Simulation summary

| Compound | Space group | Case | Theory | Remark | Magnetic moment [μ_B/atom] |
|---|---|---|---|---|---|
| orthorhombic intermetallic TaWCo₃Al₃ | #25 | - | r2SCAN meta-GGA | - | 0.54 |
| rhombohedral yttrium cobalt tungsten oxide Y₂CoWO₆ | #148 | at the lattice parameters of Y₂CoCrO₆ | HSE06 hybrid DFT | - | 0.30 |
| hexagonal chromium gallium sulfide Cr₂Ga₂S₅ | #194 | - | HSE06 hybrid DFT | - | 0.89 |
| cubic C₄H₁₂Br₄FeAs | #216 | +1.5% [001]/[110] shear strain | r²SCAN+D3(BJ) | - | 0.23 |
| trigonal V₂MnBaK₂O₈ | #164 | - | PBEsol+U | - | 0.36 |
| hexagonal intermetallic PdPtNi₆ | #187 | FM spin arrangement | DFT-LDA | - | 0.57 |
| tetragonal intermetallic MnNbZn₆ | #123 | - | DFT (PBEsol) | - | 0.24 |
| tetragonal intermetallic CrPt₄Ni₃ | #139 | -3.6% uniaxial strain parallel to [001] | HISS | - | 0.97 |
| hexagonal platinum nickel germanide PtNi₆Ge | #187 | FM spin arrangement | DFT-LDA | - | 0.14 |
| orthorhombic intermetallic Sc₂MnNi₃ | #65 | +1.6% uniaxial strain parallel to [001] | DFT-LDA | - | 0.63 |
| Ba2PtNiO6 | R-3m | on the lattice of Sr2PtNiO6 | OFR2 | doubtful: the run may have ended in a false, metastable or unconverged electronic or spin state | 0.10 |
| VPtTe4 | P2/m | on the lattice of TaPtTe4 | r²SCAN+rVV10 | - | 0.29 |